Computed values

With r2SCAN meta-GGA, we obtain for Ce2NdNi9 intermetallic in R-3m, no. 166 (remark: 4f levels left out) a computed band gap E$_{g}$ of 0.00 eV.
With r2SCAN+rVV10, we obtain for CdPSbSn in I2$_{1}$2$_{1}$2$_{1}$ a bulk modulus K of 53 GPa.